Formula; Symmetry; System; Theory; Remark; Result
surface reaction CH3CH_ads → CH3_ads + CH_ads on Mo3Si(110), Si termination; -; -; RPBE//rev-vdW-DF2; not checked against measurements; surface reaction energy ΔE, each adsorbate in its own cell -0.01 eV
Sc in place of one Co atom 0.7 Å below the Si-terminated CoSi2(111) surface; -; Sc relaxes off the site; rev-vdW-DF2; "this method missed its lab check on pure metals; the thin clean slab is slightly more stable with its upper planes slid; metastable, as a structure with a displaced host atom lies lower; reference state: a host atom moved far off its site"; ΔE_seg (this site minus the equivalent site at 3.8 Å depth) -1.24 eV
ZnO; -; tin hopping between interstitial positions, path: the lowest for long-range travel within one plane, charge +2; GGA-PBEsol; "a rival form or path lies close; not checked against measurements"; "volume of migration, defined as +∂Em/∂p -2.2 Å3; rate of change of the diffusion barrier with equibiaxial tensile strain in the (001) plane 43 meV/%; min. dE_m/dε over orientations (uniaxial stress ∥ [100], tensile ε > 0) -1 meV/%; highest change in migration barrier per unit tensile strain over all orientations, uniaxial stress along [100] 36 meV/%"
Al/Ir-terminated IrAl(110) with adsorbed CH3CH2CH2CH2; -; -; r²SCAN+rVV10//rev-vdW-DF2; the same calculation in rev-vdW-DF2 missed its lab check; ΔEf [CH4(g)/H2(g) reference] 2.22 eV
rutile-phase TiO2; -; epitaxial (101) film, -0.5% in-plane biaxial strain, P21/c symmetry; GGA-PBEsol; "not checked against measurements; its symmetry isn't settled"; "strain energy relative to the unstrained cell 1.7 meV per formula unit; mean in-plane stress σ∥ (tension positive) -1.8 GPa"
β-phase Si3N4(0001) with surface group densities of 6.0 nm⁻² (NH2) and 6.0 nm⁻² (NH); -; "reaction N-H* + Si2Cl6 → N-Si(SiCl3)Cl2* + HCl (first ligand exchange; SiCl3 = trichlorosilyl), 1.50 nm² simulation cell"; transition-state theory on HSE06-D3(BJ)//r²SCAN+rVV10; r2SCAN+rVV10 missed its lab check on barriers; "log₁₀ of the rate of crossing the barrier from the gas, per free site, in s⁻¹, at p = 1 Torr and T = 100 °C 4.4; log₁₀ of the rate of crossing the barrier from the gas, per free site, in s⁻¹, at p = 1 Torr and T = 200 °C 3.3; log₁₀ of the rate of crossing the barrier from the gas, per free site, in s⁻¹, at p = 1 Torr and T = 300 °C 2.6; log₁₀ of the rate of crossing the barrier from the gas, per free site, in s⁻¹, at p = 1 Torr and T = 400 °C 2.1; log₁₀ of the first-order rate constant for reaction from the adsorbed state, in s⁻¹, at 100 °C 4.9; log₁₀ of the first-order rate constant for reaction from the adsorbed state, in s⁻¹, at 200 °C 6.6"
4H-SiC; -; phosphorus interstitial (P(i)), in the lowest-energy configuration along its migration path; GGA-PBEsol; "a rival form or path lies close; not checked against measurements"; "lowest principal value of the elastic dipole tensor for q = -1, EF = E_VBM (positive = expansive) 23.7 eV; elastic dipole P_mid (intermediate eigenvalue, positive for outward expansion of the crystal), charge -1, EF = VBM 32.0 eV; largest principal elastic dipole component, q = -1, Fermi level referenced to and set at the VBM (positive sign for lattice dilation) 37.1 eV"
Sc-doped monoclinic Hf0.5Zr0.5O2 (P21/c) with Sc on 12.5% of cation sites and charge-compensating vacancies on 3.12% of O sites; -; coherent with the (111) plane of the polar phase at +2% biaxial strain, in its own most stable orientation, one SQS supercell (Hf14Zr14Sc4O62); r²SCAN; not checked against measurements; "shortest pseudocubic lattice parameter 4.986 Å; middle pseudocubic lattice parameter 5.133 Å; max(apc, bpc, cpc) 5.322 Å"
amorphous HfO2 surface bearing 6.7 OH groups per nm²; -; "reaction O-H* + HfCp(NMe2)3 → O-Hf(C5H5)(NMe2)2* + HNMe2 (HfCp(NMe2)3 = (cyclopentadienyl)tris(dimethylamido)hafnium) at a full inhibitor layer of bis(dimethylamino)dimethylsilane (bound by SiMe2(NMe2)2 + H* → SiC4H12N* + C2H7N; 1.7 per nm²), 1.19 nm² supercell, gas pressure 10 Pa"; transition-state theory on rev-vdW-DF2//r²SCAN+rVV10; "not checked against measurements; one patch of a glass that a learned potential made; with estimated vibrations"; "activation energy of the reaction from the adsorbed state, from the local Arrhenius slope at 250 °C 2.05 eV; log10 of the rate constant from the adsorbed state in s⁻¹ at 250 °C -11.7; log10 of the reactive uptake coefficient at 250 °C -26.0"
parallel-stacked bilayer WSe2 in AbA AbA registry; -; in-plane lattice strained -4% along both axes, site letters run upward, cations lowercase and anions uppercase; r²SCAN+rVV10; not checked against measurements; "energy relative to AbA BcB stacking 59.84 meV per unit cell; van der Waals gap (distance between facing atomic planes) 3.877 Å"
Rh; Fm-3m; one-dimensional strain normal to (111), laterally clamped; r²SCAN; run without spin, though a magnetic state lies lower at the highest stress; "Cauchy stress at 1.2% tensile strain 6.18 GPa; Cauchy stress at 3% tensile strain 14.3 GPa; Cauchy stress at 6% tensile strain 24.8 GPa; Cauchy stress at 9% tensile strain 32.2 GPa"
HNEtMe adsorbed on bare Mo(110); -; 0.89 intact molecules per nm²; r²SCAN+rVV10; this method missed its lab check; adsorbate binding energy Eb (more negative = stronger binding) -1.46 eV
bare W(110); -; "reaction [C5H7O2]* + Mo(MeCp)(CO)2(NO) → [C5H7O2]Mo(MeCp)(CO)(NO)* + CO (Mo(MeCp)(CO)2(NO) = dicarbonyl(methylcyclopentadienyl)(nitrosyl)molybdenum) at a full inhibitor layer of acetylacetone (enol) (bound by Hacac → C5H7O2* + ½ H2; 2.7 per nm²), 1.48 nm² cell"; optB88-vdW//r²SCAN+rVV10; "not checked against measurements; the separated products may be too high"; ΔE, separated reactants → separated products 1.78 eV
gas-phase dissociative ionization e⁻ + GeCl4(NMe3) → GeCl3(NMe3)⁺ + Cl + 2 e⁻; -; -; ωB97M-V//ωB97X-D3(BJ); not checked against measurements; thermodynamic threshold energy at 0 K 9.13 eV
oxygen incorporated interstitially at the asymmetric Σ75 (3 -4 0)/(2 -11 10) interface between CsCl-type RuAl grains misoriented by 52.2°; -; MLIP stability rank 115/127 (rank 1 most stable), solute coverage 0.75 atoms/nm²; r²SCAN; not checked against measurements; segregation energy relative to the most stable site in bulk RuAl (negative if bound) 0.47 eV
rutile TiO2 codoped with 1 Al_Ti and 1 Ta_Ti per 8 f.u.; -; coherent epitaxial (101) film on IrO2, most stable of the arrangements tested, P1 structure, in the ideal rutile frame; GGA-PBEsol; "not checked against measurements; for one orientation of the dopants; undoped rutile TiO2 comes out much too soft; includes local shifts around the defects"; "site-averaged Ti polar displacement δa 0.024 Å; mean Ti polar displacement along the b axis 0.022 Å; average polar displacement of Ti along c 0.036 Å; ionic dipole moment per unit volume from formal charges 7.7 μC/cm²"